Calculated properties

[r²SCAN with HSE06's shift] amorphous tantalum aluminum titanium oxide (Al/(Ta+Al+Ti) = 0.33, Ti/(Ta+Al+Ti) = 0.06) (remark: a learned potential made the glass): calculated Tauc bandgap E_g = 4.69 eV, refractive index at 633 nm = 1.996
[r²SCAN with HSE06's shift] amorphous Si80B11Al9 oxynitride with 41% N (remark: a learned potential made the glass): calculated Tauc bandgap E_g = 5.14 eV, refractive index at 633 nm = 1.700